crystal & space group & system & functional & remark & formation enthalpy [eV] \\
\hline
CsCl-type osmium monosilicide & - & neutral point defect V_Os, 32-site supercell, μ_Si at the Si-rich limit & TPSS & - & 1.40 \\
titanium hafnium molybdenum carbide Ti₂Hf₂MoC₅ & R-3m, #166 & neutral point defect V_Hf, 40-atom host supercell, chemical potentials taken from the elemental phases & DFT-HSE06 & doubtful: it includes the strain energy of another functional's geometry & 8.15 \\
Mg-Pt-Ag compound MgPt₅Ag₂ & C2/m, #12 & neutral point defect V_Mg, 32-atom host supercell, chemical potentials taken from the elemental phases & DFT-PBEsol & - & 3.23 \\
hafnium tantalum carbide HfTa₅C₆ & C2/m, #12 & neutral point defect Cᵢ, 36-atom host supercell, chemical potentials taken from the elemental phases & DFT-r2SCAN & - & 5.27 \\